When N-site Ni (NiN) in Ta₂N [P3̄1m, No. 162] (most stable of the symmetry-inequivalent sites, chemical-potential limits from the pure elements or the onset of spontaneous vacancies, other compounds neglected) is calculated with DFT (r2SCAN) (remark: not checked against measurements), the heat of solution of bulk nickel at the Ta-rich limit is 2.40 eV and the heat of solution of bulk nickel at the N-rich limit is 5.49 eV.
When the gas-phase dissociative electron attachment e⁻ + GaMe2(nPr) → GaMe2 + nPr⁻ is calculated with r2SCAN-D4//ωB97X-D3(BJ) (remark: not checked against measurements), the thermodynamic threshold energy at 0 K is 3.00 eV.
When a coherently strained Ag film on clean Ta-terminated θ-TaN(0001) is calculated with DFT-PBEsol (remark: the same calculation in r2SCAN+rVV10 missed its lab check on wetting), the film growth energy per atom for ML 1 with unstrained bulk metal as the reference (negative sign = wetting) is -0.58 eV, the per-atom energy of added monolayer 2 with the unstrained bulk metal as zero is -0.16 eV, the per-atom energy of added monolayer 3 with the unstrained bulk metal as zero is 0.00 eV, the excess surface energy of the monolayer-covered substrate over the bare substrate, bulk-metal reference is -1.26 J m-2 and the average energy per atom to desorb the whole first monolayer as free atoms is 3.67 eV.
We ran r2SCAN+rVV10//rev-vdW-DF2 on SiH₃N(C(CH₃)(NCH₃))(CH₃) on NiSi₂(111) with Si termination (remark: the same calculation in rev-vdW-DF2 missed its lab check on binding energies) and found that its harmonic free energy of adsorption at 10 Pa and 200 °C is 0.28 eV, its harmonic free energy of adsorption at 10 Pa and 300 °C is 0.59 eV and its harmonic free energy of adsorption at 10 Pa and 400 °C is 0.88 eV.
We ran HSE06-D3//r2SCAN+rVV10 on MoO2Cl2 adsorbed on bare GaAs(110) (coverage 0.74 per nm², intact) (remark: the same calculation in r2SCAN+rVV10 missed its lab check) and found that its adsorbate binding energy Eb (more negative = stronger binding) is -1.61 eV.
We ran ωB97M-V//ωB97X-D3(BJ) on the reactant complex of the gas-phase ligand exchange SiH3N(CH3)2 + AlCl3 → SiH2ClN(CH3)2 + AlHCl2 (singlet) (remark: not checked against measurements) and found that its enthalpy change from the free reactants at 298 K is -157.9 kJ/mol.
We ran HSE06 ΔSCF on r2SCAN geometries on a Sb–Te defect pair (SbSi–TeSi) in Si (charge +1, atom: Si with 3 Si at 2.34 to 2.36 Å and 1 Te at 2.55 Å, 2.5 Å from the defect) (remark: such values missed their lab check; one k-point can split like atoms by about 0.3 eV; the frozen core may make Si's shifts 10 to 20% too large) and found that its change in silicon 2p binding energy from its perfect-crystal value is 0.75 eV.
When S diffusion along the Σ5 (210)[001] symmetric tilt grain boundary in fcc Cu is calculated with DFT-PBEsol (remark: the same calculation in r2SCAN missed its lab check), the migration barrier of the S_Cu–V_Cu complex in the [001] direction is 0.57 eV, the migration barrier of the S_Cu–V_Cu complex in the [12̄0] direction is 0.98 eV, the barrier to sulfur migration by an interstitial or interstitialcy mechanism along [001] is 0.52 eV and the barrier to sulfur migration by an interstitial or interstitialcy mechanism along [12̄0] is 0.96 eV.
When an O atom (bonded to 4 In; 2.89 Å from the defect) at an O vacancy holding two H (charge 0; as two H on metals; the missing O was bonded to 3 In and 1 Zn; nearest metals In at 2.1 Å, In at 2.1 Å, In at 2.1 Å, In at 3.3 Å and In at 3.8 Å) in non-crystalline In–Ga–Zn oxide with [In]:[Ga]:[Zn] = 4:1:1 is calculated with HSE06 on r2SCAN geometries (remark: such values missed their lab check; a learned potential made the glass; includes a lasting rearrangement of the glass), the ¹⁷O quadrupole coupling constant (C_Q) is 1.86 MHz.
We ran ωB97M-V//ωB97X-D3(BJ) on the gas-phase dissociation TaCl4(NEtMe)⁺ → TaCl3(NEtMe)⁺ + Cl (remark: not checked against measurements; the ion is at best metastable) and found that its ΔE of dissociation at 0 K is 1.71 eV.
When a C atom (in C2H6, which has no bond to the surface; bonded to 3 H and C; one of 2 alike) of reacted AlMe3 (split into CH3Al (on F) and C2H6 (with no bond to the surface)) on HfO₂(1̄11) (monoclinic, fluorinated, F coverage 18.3 nm⁻²) (surface concentration Γ = 0.76 nm⁻²) is calculated with HSE06 ΔSCF on r2SCAN+rVV10 geometries (remark: its lab check passed, but had no case like this; the surface is metastable, as it has a lower form; other products may be lower), the BE(C 1s) relative to E_vac of the surface prior to adsorption (single-line experimental calibration) is 290.80 eV.
We ran scalar-relativistic r2SCAN on the Be–Bi pair (neutral atoms, isolated) (lowest-lying state found, unrestricted orbitals) and found that its number of unpaired electrons (nα − nβ) at r = 0.45 Å is 1, its number of unpaired electrons (nα − nβ) at r = 0.5 Å is 1, its number of unpaired electrons (nα − nβ) at r = 0.6 Å is 1, its number of unpaired electrons (nα − nβ) at r = 0.7 Å is 1, its number of unpaired electrons (nα − nβ) at r = 0.8 Å is 1 and its number of unpaired electrons (nα − nβ) at r = 0.9 Å is 1.